First-principles data

According to BEEF-vdW on rescaled rev-vdW-DF2 geometries, N migration toward the Si-terminated (101̄2) face of NbSi₂ from below (the most weakly bound atom of an adsorbed layer of 4.9 N atoms/nm² (5 per cell), with the others left on the surface, from its most stable site up to 2.15 Å deep to that on the surface) (remark: not checked against measurements) has an overall barrier height excluding zero-point energy of 0.51 eV.